RPBE predicts that cubic Ru (Fm-3m, No. 225) (in tension along [210], other stresses relaxed) (remark: the same calculation in r2SCAN missed its lab check; in r2SCAN an instability sets in before the peak) has an ideal tensile strength σ<sub>ideal</sub> at the first Cauchy stress maximum of 36.6 GPa.

HSE gives a pair made of a Ti-for-Al substitution and a Hf-for-Al substitution (Ti<sub>Al</sub>–Hf<sub>Al</sub>) in AlN (in its lowest form at each charge) (remark: not checked against measurements) a defect relaxation volume for q = 0 of 14.0 Å3, a slope of the defect formation energy versus biaxial strain in the (001) plane (tensile positive) for charge state 0 of -340 meV/%, a rate of change of the formation energy with uniaxial-stress tensile strain along [100], q = 0, lowest value over orientations of -151 meV/% and a strain derivative of the defect formation energy for uniaxial stress along [100] (tensile strain positive), charge state 0, maximum over defect orientations of -74 meV/%.

RPBE predicts that an isolated Fe adatom at a close-packed step edge of Ag(100) (remark: the same calculation in r2SCAN+rVV10 missed its lab check on barriers; the adatom is metastable, as it's lower once it enters or rearranges the surface) has an energy barrier for adatom hops across the upper terrace of 0.528 eV, a hopping activation energy along the base of the step of 0.327 eV, a step-down diffusion barrier via the hopping mechanism, relative to the upper-edge site of 0.672 eV, an Ehrlich–Schwoebel barrier for hopping (step-descent saddle energy minus terrace saddle energy) of 0.190 eV, an activation energy for step descent via the exchange mechanism, starting at the upper edge of 0.167 eV and a saddle-point energy for step descent by exchange relative to the terrace-diffusion saddle point of -0.315 eV.

RPBE on r2SCAN geometries gives Pd migration by the interstitial mechanism in Ni3Si (Pm-3m) (remark: not checked against measurements) a migration barrier in all three dimensions of 1.21 eV and a dissolution energy of Pd at the rate-limiting saddle point (reference: bulk palladium) of 4.53 eV.

HSE gives a vanadium-for-Si substitution in sinoite (Si<sub>2</sub>N<sub>2</sub>O) (charge -1, spin 1, about C1 symmetry, nucleus: V with 1 O at 1.81 Å and 3 N at 1.92 to 1.95 Å, part of the defect and with the most spin) a Voronoi spin population of the atom of 1.828 electrons, a l = 0 projected spin population in the atom's PAW sphere of 0.013 electrons, a p-orbital spin population in the atom's PAW sphere of 0.011 electrons and a d-projected spin magnetization within the atom's PAW sphere of 1.794 electrons.

HSE gives a pair made of the Hf vacancy and a Si-on-Hf antisite defect (V<sub>Hf</sub>–Si<sub>Hf</sub>) in hafnon (HfSiO<sub>4</sub>) (in its lowest form at each charge) (remark: the supercell may bias an open shell's anisotropy; not checked against measurements) a minimum eigenvalue of the elastic dipole tensor P(q = -1), electron chemical potential at the VBM (positive for a defect that expands the host) of 2.1 eV, an elastic dipole P<sub>mid</sub> (intermediate eigenvalue, positive for outward expansion of the crystal), charge -1, E<sub>F</sub> = VBM of 11.6 eV and an elastic dipole tensor, max. principal value (q = -1, E<sub>F</sub> at VBM, > 0 for expansion) of 23.4 eV.

r2SCAN ΔSCF gives a pair made of interstitial O and a Nb-for-Zr substitution (O<sub>i</sub>–Nb<sub>Zr</sub>) in m-ZrO<sub>2</sub> (charge -1, atom: Zr with 8 O at 2.07 to 2.39 Å, 2.2 Å from the defect) (remark: such values missed their lab check, which had only other elements) a Zr 3d XPS chemical shift relative to the defect-free host of 0.02 eV, an initial-state Zr 3d binding-energy shift with respect to the pristine crystal of 0.17 eV and a final-state contribution to the Zr 3d core-level shift relative to the perfect crystal of -0.15 eV.

rev-vdW-DF2 gives Al(N(CH<sub>3</sub>)<sub>2</sub>)2F adsorbed on the Al-terminated Ni<sub>2</sub>Al<sub>3</sub>(10-11) surface a shortest adsorbate-surface Al-Al bond length of 2.54 Å, a smallest bond length between N of the adsorbate and Al of the surface of 2.02 Å, an intra-adsorbate Al–N bond length of 1.99 Å, a longest carbon-nitrogen bond length in the adsorbate of 1.49 Å and an intra-adsorbate Al–F bond length of 1.70 Å.

LC-ωPBE-D3(BJ)/SMD//B3LYP-D4 predicts that the aqueous reaction in which a water molecule, assisted by HF, cleaves the Si-F bond of Si(OH)F<sub>2</sub>-F (3 further explicit waters, etchant at 1 mol/L, associative path) (remark: this method missed its lab check) has a G<sub>rel</sub> of the reactant complex (RC) at 25 °C, with the infinitely separated reactants set to zero of 23.4 kJ mol⁻¹ and a relative Gibbs energy of TS1 (Si-O formation, 25 °C, separated reactants taken as zero) of 34.6 kJ mol⁻¹.

harmonic transition-state theory on RPBE//rev-vdW-DF2 gives the reaction Al(CH3CH(CH2)CH3)3I* → Al(CH3CH(CH2)CH3)3* + I* on Al/Cu-terminated θ-CuAl2(101) (remark: no saddle was found on the path) a log10 of the rate constant of the forward reaction in s⁻¹ at 200 °C of 13.0, a log10 of the rate constant of the forward reaction in s⁻¹ at 300 °C of 13.1, a log10 of the rate constant of the forward reaction in s⁻¹ at 400 °C of 13.1 and a lg(k<sub>rev</sub>/s⁻¹) at 300 °C, site-normalised, unit coverages of 11.4.

RPBE on r2SCAN geometries predicts that amorphous Ru<sub>46</sub>W<sub>28</sub>N<sub>26</sub> with one W atom replaced by Ta (mean over sites) (remark: not checked against measurements; a learned potential made the glass; only 2 sites gave a value) has a substitution energy relative to bulk Ta and bulk W of -1.25 eV.

r2SCAN on HSE06 geometries gives a pair made of a Mg-for-Ga substitution and a Cd-for-Ga substitution (Mg<sub>Ga</sub>–Cd<sub>Ga</sub>) in GaN (charge 0, spin 1, about Cs symmetry, nucleus: N with 2 Ga at 1.92 Å, 1 Mg at 2.06 Å and 1 Cd at 2.21 Å, with the most spin) a ¹⁴N nuclear quadrupole coupling constant of 3.49 MHz and a Voronoi spin population of the atom of 0.546 electrons.

r2SCAN with semicore states gives a Ga atom (bonded to 6 O at 1.89 to 2.08 Å) in amorphous oxide with a metal composition of In:Ga:Zn = 1:4:1 (defect-free, quenched sample 7) (remark: such values missed their lab check; a learned potential made the glass; the sign means little, as η is near 1) a ⁷¹Ga QCC (C_Q) of -11.6 MHz.

r2SCAN with semicore states predicts that an O atom (bonded to 2 In, 1 Ga and 1 Zn at 1.95 to 2.27 Å) in amorphous oxide with a metal composition of In:Ga:Zn = 5:1:6 (defect-free, quenched sample 6) (remark: such values missed their lab check; a learned potential made the glass; the sign means little, as η is near 1) has a ¹⁷O QCC (C_Q) of 2.20 MHz.

r2SCAN molecular dynamics gives one impact of a neutral 15 eV Ar atom on O/W(110) with 14.2 O per nm² added to the bare surface (incident along the normal, aimed at a point 0.1 Å from the middle of the widest gap between the top atoms, on a line that passes 1.47 Å from O 1.2 Å above the top and 1.59 Å from O 1.2 Å above the top, slab at 0 K) (remark: not checked against measurements; one trajectory, not a mean) a number of broken bonds remaining in the slab of 0.00.

HSE06 ΔSCF gives an As atom (bonded to 1 Ga at 2.41 Å, 1 Al at 2.56 Å and 1 In at 2.69 Å; 4.2 Å from the defect's centre; 0.6 Å into the In0.5Ga0.5As from the interface) at an As dangling bond (backed by one As, one Ga and one In) with S in place of the As (charge -2; 1.0 Å into the In0.5Ga0.5As from the interface) in a stack of Al2O3 on As-terminated In0.5Ga0.5As(001) (remark: atoms' shifts narrowly missed their lab check; one small model of the interface; the alloy is an ordered stand-in; includes a wider rearrangement of the stack) a ΔE<sub>B</sub>(As 3d) with respect to the mean E<sub>B</sub> inside the In<sub>0.5</sub>Ga<sub>0.5</sub>As without the defect of -1.05 eV.

optB88-vdW//rev-vdW-DF2 predicts that the reaction Ni(CH2CHCH2)(Cp)* → Ni(cyclo[CCHCHCHCH])(CH2CHCH2)* + H* on Al/Ni-terminated NiAl(110) precovered with 3.0 (Cp) per nm² (1.64 nm² cell) (remark: the same calculation in rev-vdW-DF2 missed its lab check on clean surfaces' barriers; the clean surface's cell may differ in width) has a transition-state energy relative to that on the clean surface, both referenced to the gas phase of 0.85 eV.

PBEsol on r2SCAN geometries predicts that dissolved Cd in WC (P-6m2) (rich limits set by the pure elements or spontaneous vacancies, ignoring other compounds) (remark: the same calculation in r2SCAN missed its lab check; this route is in doubt) has an activation energy for C-vacancy-mediated diffusion at equilibrium under W-rich conditions, referenced to the most stable site of 8.98 eV and an equilibrium E<sub>a</sub> for C-vacancy-assisted diffusion from the ground-state site, C-rich of 10.46 eV.

RPBE//rev-vdW-DF2 predicts that the reaction Rh(EtCp)* → Rh* + (EtCp)* on Rh(100) (remark: DFT didn't follow the whole path) has a reaction barrier measured from the adsorbed reactant of 1.72 eV.

HSE06-D3(BJ)//r2SCAN+rVV10 gives the etch step (*Si)2(*SiF)SiF + CF2(g) → (*Si)(*SiF)SiF-CF2-*Si (CF2 inserting into the Si-Si back bond) on Si(100)-2×1 with the dangling bond of every dimer atom saturated by one F (1.18 nm² cell) (remark: r2SCAN+rVV10 missed its lab check on barriers; a barrierless path may exist; a lower path may exist) an activation barrier relative to the adsorbed reactants of 0.39 eV, a ΔE‡ measured from the separated reactants of 0.15 eV, an E<sub>a</sub>,rev of 1.79 eV and an overall energy barrier (largest rise from any state to a later one) of 0.39 eV.

r²SCAN predicts that a pair made of a Si-for-Hf substitution and a Nb-for-Hf substitution (Si<sub>Hf</sub>–Nb<sub>Hf</sub>) in monoclinic HfO<sub>2</sub> (P2<sub>1</sub>/c, No. 14) (in its lowest form at each charge) (remark: the supercell may bias an open shell's anisotropy; not checked against measurements) has a lowest eigenvalue of the elastic dipole tensor in charge state 0 (positive for lattice expansion) of -18.4 eV, a P<sub>2</sub> (q = 0), elastic dipole tensor eigenvalue with P<sub>1</sub> ≤ P<sub>2</sub> ≤ P<sub>3</sub> (positive for expansion) of 2.1 eV and an elastic dipole tensor, max. principal value (q = 0, > 0 for expansion) of 4.7 eV.

r2SCAN+rVV10 predicts that the reaction Zr(hfac)2* + F* + Hhfac(g) → Zr(hfac)3* + HF(g) at a top Zr atom (originally bonded to 6 F; already out on the surface, 6.4 Å from its lattice site) on fluorinated monoclinic ZrO<sub>2</sub>(-111) surface at a F coverage of 18.0 nm⁻² (in a rebuilt form of the surface, 1.33 nm² cell) (remark: not checked against measurements; crowded by its periodic images; the surface has many rebuilt forms, and lower ones may exist; the surface is metastable, as it has a lower form) has a reaction energy for uptake of the ligand of 0.08 eV.

r2SCAN+rVV10 predicts that the etch step (*O)2SiF2 + FNO(g) → (*O)SiF3 + *ONO (FNO breaking the Si-O back bond; once the site has reacted with 1 HF) on a-SiO<sub>2</sub> (4.1 F/nm²) (at the Si that starts bonded to F at 1.56, F at 1.57, O at 1.60 and O at 1.60 Å, whose 1.60 Å bond breaks, 1.45 nm² cell) (remark: one patch of a glass that a learned potential made; one site of one small amorphous model; the surface is metastable, as it has a lower form) has a newly formed Si–F bond distance in the product state of 1.56 Å and a O-N distance in the product between the atoms that were meant to bond of 1.74 Å.

r²SCAN gives a pair made of the O interstitial and a vacancy (O<sub>i</sub>–V<sub>Ge</sub>) in Ge (net spin 0 μB at charge 0 and 1 μB at charge -1) (remark: depends on the cell's size; this method missed its lab check) a transition level ε(0/-1) measured from the VBM of 0.15 eV and a transition level ε(0/-1) measured down from the CBM of 0.30 eV.

RPBE gives a germanium dangling bond back-bonded to three germanium atoms near the interface of Al<sub>2</sub>O<sub>3</sub> with Ge(001) (0.7 Å into the Ge from interface 1, the upper (001) face of Ge against Al2O3, total charge 0, reaction: among the atoms of Ge• + HCl, a step that breaks Ge-Ge, O-H and O-Al and forms Ge-H and Ge-Cl) (remark: one path at one site in one model; a more direct path may be much lower; not checked against measurements) an E<sub>a</sub>,rev of 0.37 eV.

harmonic transition-state theory on optB88-vdW//rev-vdW-DF2 gives the reaction Ru(Me-amd)2(CO)2* → Ru(CH3NC(CH3)NCH2)(Me-amd)(CO)2* + H* on Al-terminated RuAl(100) (Me-amd: N,N'-dimethylacetamidinate) (remark: the same calculation in rev-vdW-DF2 missed its lab check on barriers) a log10 of the reaction probability per incident gas molecule at 300 °C of -1.6.

LAK on r2SCAN geometries predicts that an O atom (bonded to 3 In; 3.09 Å from the defect) at an O vacancy with one H 2.9 Å away (charge -1; as H on metal; the missing O was bonded to 3 In and 1 Zn; the metals nearest to the vacant site are In at 1.9 Å, In at 2.1 Å, Zn at 2.2 Å, In at 2.2 Å and In at 3.6 Å) in amorphous oxide with a metal composition of In:Ga:Zn = 4:1:1 (remark: such values missed their lab check; a learned potential made the glass; it may ionize in a larger cell; metals trap two of the electrons, and in HSE06 such forms are almost never as stable as charge +1) has a ¹⁷O QCC (C_Q) of 4.51 MHz.

r²SCAN gives interstitial Si near the interface of Si4O5N2 on Si(001) (1.6 Å into the Si from interface 1, bonded to 1 N + 1 O + 1 Si at charge +2, bonded to 2 Si at charge -1, Fermi level at the VBM of Si, against Si) (remark: one site in one model; its depth differs with its charge; not checked against measurements) an E<sub>form</sub>(q = +2) of 2.78 eV and an E<sub>form</sub>(q = -1) of 3.64 eV.

harmonic transition-state theory on optB88-vdW//rev-vdW-DF2 predicts that the reaction Mo(PhEt)2* → Mo(cyclo[C(CHCH3)CHCHCHCHCH])(PhEt)* + H* on Mo(321) precovered with 7.8 O per nm² (1.67 nm² cell, PhEt: ethylbenzene) (remark: the same calculation in rev-vdW-DF2 missed its lab check on clean surfaces' barriers; a pose with a barely broken bond is lower; an adsorbate's ring lies on the surface, and has nearly left its metal; an adsorbed state may be short-lived; may be too fast, as any rise to the separated fragments isn't counted) has a log10 of the rate constant of the forward reaction in s⁻¹ at 200 °C of 7.3, a log10 of the rate constant of the forward reaction in s⁻¹ at 300 °C of 8.2 and a log10 of the rate constant of the forward reaction in s⁻¹ at 400 °C of 8.9.

r2SCAN+rVV10 gives In on Bi's site in rhombohedral Bi2Te3 (R-3m) an unpaired electron number in the q = 0 state of 0.0, an unpaired electron number in the q = -1 state of 1 and an on-site magnetic moment of In in the -1 charge state, integrated over the PAW sphere of 0.18 Bohr magnetons.

PBE0-D3(BJ)//ωB97X-D3(BJ) predicts that the abstraction reaction Al(C<sub>2</sub>H<sub>5</sub>)<sub>3</sub> + NH<sub>2</sub> → Al(CH<sub>3</sub>CH)(C<sub>2</sub>H<sub>5</sub>)<sub>2</sub> + NH<sub>3</sub> in the gas phase (remark: the same calculation in ωB97M-V missed its lab check on activation energies; the saddle lies below the separated products) has an activation enthalpy at 298 K relative to the separated reactants on the doublet surface of -78.9 kJ mol⁻¹.

rev-vdW-DF2 on r2SCAN+rVV10 geometries predicts that one H2O molecule in amorphous GeS2 (at one cell's bottleneck, centred 2.58 Å from the nearest atom of the undisturbed glass, closest contact H to S 2.44 Å) (remark: not checked against measurements; a learned potential made the glass; what the saddle joins is unconfirmed; the barrier is only a lower bound for its path; one of the path's saddles is unconfirmed, so the barrier may be too low; a lower path may be missing) has a permeation energy barrier ΔE<sub>perm</sub> (top of the easiest pathway through the glass, with the free gas as zero) of 0.09 eV and an E<sub>a</sub> for diffusion (highest transition state on the easiest route through the glass vs. the most stable site) of 1.31 eV.